Formula; Symmetry; Theory; Result
CoCO3; R-3c; r2SCAN+U; "rms vibrational amplitude of cobalt along a single axis at T = 298 K 0.071 Å; rms vibrational amplitude of carbon along a single axis at T = 298 K 0.069 Å; rms vibrational amplitude of oxygen along a single axis at T = 298 K 0.080 Å"
SrAl2H2; P-3m1; r²SCAN; "rms vibrational amplitude of strontium along a single axis at T = 298 K 0.105 Å; rms vibrational amplitude of aluminum along a single axis at T = 298 K 0.093 Å; rms vibrational amplitude of hydrogen along a single axis at T = 298 K 0.167 Å"
Al5O8; P63mc; r²SCAN; "rms vibrational amplitude of aluminum along a single axis at T = 298 K 0.061 Å; rms vibrational amplitude of oxygen along a single axis at T = 298 K 0.064 Å"
NaEr(SO4)2; P21/m; r²SCAN; "rms vibrational amplitude of sodium along a single axis at T = 298 K 0.143 Å; rms vibrational amplitude of erbium along a single axis at T = 298 K 0.083 Å; rms vibrational amplitude of sulfur along a single axis at T = 298 K 0.085 Å; rms vibrational amplitude of oxygen along a single axis at T = 298 K 0.113 Å"
Ni2SnZr2; P42/mnm; r²SCAN; "rms vibrational amplitude of zirconium along a single axis at T = 298 K 0.072 Å; rms vibrational amplitude of nickel along a single axis at T = 298 K 0.079 Å; rms vibrational amplitude of tin along a single axis at T = 298 K 0.074 Å"
C6H10EuN3O11P2; C2/c; r2SCAN+rVV10; "rms vibrational amplitude of europium along a single axis at T = 298 K 0.097 Å; rms vibrational amplitude of carbon along a single axis at T = 298 K 0.129 Å; rms vibrational amplitude of phosphorus along a single axis at T = 298 K 0.108 Å; rms vibrational amplitude of oxygen along a single axis at T = 298 K 0.156 Å; rms vibrational amplitude of nitrogen along a single axis at T = 298 K 0.131 Å; rms vibrational amplitude of hydrogen along a single axis at T = 298 K 0.210 Å"
ReBe22; Fd-3m; r²SCAN; "rms vibrational amplitude of rhenium along a single axis at T = 298 K 0.045 Å; rms vibrational amplitude of beryllium along a single axis at T = 298 K 0.077 Å"
farringtonite Mg3(PO4)2; P21/c; r²SCAN; "rms vibrational amplitude of magnesium along a single axis at T = 298 K 0.081 Å; rms vibrational amplitude of phosphorus along a single axis at T = 298 K 0.068 Å; rms vibrational amplitude of oxygen along a single axis at T = 298 K 0.088 Å"
O4ScTa; P21/c; r²SCAN; "rms vibrational amplitude of scandium along a single axis at T = 298 K 0.069 Å; rms vibrational amplitude of tantalum along a single axis at T = 298 K 0.061 Å; rms vibrational amplitude of oxygen along a single axis at T = 298 K 0.074 Å"
calcite LuBO3; R-3c; r²SCAN; "rms vibrational amplitude of lutetium along a single axis at T = 298 K 0.070 Å; rms vibrational amplitude of boron along a single axis at T = 298 K 0.072 Å; rms vibrational amplitude of oxygen along a single axis at T = 298 K 0.085 Å"
AsCoFe; P-62m; r²SCAN; "rms vibrational amplitude of iron along a single axis at T = 298 K 0.088 Å; rms vibrational amplitude of cobalt along a single axis at T = 298 K 0.073 Å; rms vibrational amplitude of arsenic along a single axis at T = 298 K 0.072 Å"
Ba3TmRu2O9; P63/mmc; r²SCAN; "rms vibrational amplitude of barium along a single axis at T = 298 K 0.088 Å; rms vibrational amplitude of thulium along a single axis at T = 298 K 0.059 Å; rms vibrational amplitude of ruthenium along a single axis at T = 298 K 0.056 Å; rms vibrational amplitude of oxygen along a single axis at T = 298 K 0.092 Å"